DFT results

formula; symmetry; case; theory; remark; result
ordered Mg0.4Zn0.6S0.8Se0.2; Imm2, #44; -; PBEsol; -; volume per atom 21 Å3/atom
Ag3TeSe4; Cmmm, #65; -1% uniaxial strain along [001]; PET-OMat-S (machine-learned potential); doubtful: the cells may differ in a second way, such as a distortion that only some of them made, so their differences needn't come from the stated change; volume per atom 23 Å3/atom
S; P21/c; -3.6% uniaxial strain along [001], other dimensions held; HSE06+D3; -; "theoretical direct band gap 3.564 eV; energy relative to the unstrained structure 1.314 meV per atom; uniaxial stress (tension positive) -0.357 GPa"
Ca2CdTe3; Immm, #71; on the lattice of Ca2MgTe3; PBEsol; -; "harmonic average of the effective mass of holes over crystal directions 0.314 mₑ; shear modulus (VRH average) 23.30 GPa; E_Hill 60.22 GPa; VRH Poisson's ratio 0.292; longitudinal wave speed cL in a polycrystal 3.833 km/s"
C7H7ClO4; P-1, #2; at 1 GPa; PET-MAD-S 1.6+D3(BJ) (machine-learned potential); without LO-TO splitting; highest-frequency Γ mode without LO–TO splitting 3591 cm-1
Ge2MnTe4; R-3m; -; rev-vdW-DF2; -; magnetic moment 0.4 μB/atom
NbMn2S6; C2/m, #12; -; rVV10; -; lowest Γ-point phonon frequency excluding acoustic modes (imaginary reported as negative) -50.88 cm-1
ScBi2SeS3Cl; Cm; +0.75% biaxial strain in the (001) plane; PBEsol; doubtful: it relaxed to a cell whose proportions differ from the given one's by over 8%; volume per atom 23 Å3/atom
FeCo2Ni2; R3m, #160; -1.5% biaxial strain in the (0001) plane; HSE06; -; magnetic moment 1.8 μB/atom
Sc4Ag2MgAl; R-3m, #166; +2.25% uniaxial strain along [11-20]; PBEsol; -; "DOS within ~0.2 eV of EF 1.073 states/eV per atom; energy relative to the unstrained structure 2.645 meV per atom; uniaxial stress (tension positive) 1.948 GPa"
ordered Cd0.6Mg0.4S0.2Se0.8; R3m, #160; -; r²SCAN; -; "ρ_calc 4.495 g/cm³; ⟨dNN⟩ 2.580 Å; cell length a 4.248 Å; lattice parameter c 52.03 Å; average nearest-neighbor distance at the 4-coordinate Mg site 2.580 Å"
RbCdInI4Br2; C2, #5; -1.5% biaxial strain in the (001) plane; HSE06; -; theoretical E_gap 3.0 eV